Simulation summary

| compound | symmetry | system | method | remark | result |
|---|---|---|---|---|---|
| Al5P4As | I-4m2 | at 3 GPa | DD-RSH-CAM | - | computed lowest direct band-gap energy E_dir 2.487 eV |
| Ca1 O4 Sr3 | Pm-3m | uniaxially strained by +1% along [001] | PBEsol | - | computed lowest direct band-gap energy E_dir 3.149 eV |
| Ca2 Mg1 Se3 | Immm | - | r2SCANh | - | computed lowest direct band-gap energy E_dir 3.818 eV |
| Ag1 F6 Ir1 Rb2 | Fm-3m | - | ωB97X | - | computed lowest direct band-gap energy E_dir 9.178 eV |
| Au1 Cs1 F6 | R-3m | (0001) in-plane biaxial strain of +1% | WC | - | computed lowest direct band-gap energy E_dir 2.604 eV |
| Cd1 Sn1 Te4 Zn2 | I-4 | uniaxially strained by +1.5% along [001] | HSE06 | - | computed lowest direct band-gap energy E_dir 1.820 eV; elastic strain energy 0.464 meV per atom; uniaxial stress (+ tensile, − compressive) 0.297 GPa |
| Mg2Si2GeO8 | C2 | - | r2SCAN | - | computed lowest direct band-gap energy E_dir 5.443 eV |
| C1 Si5 | Imm2 | - | HSE06 | doubtful | computed lowest direct band-gap energy E_dir 0.314 eV |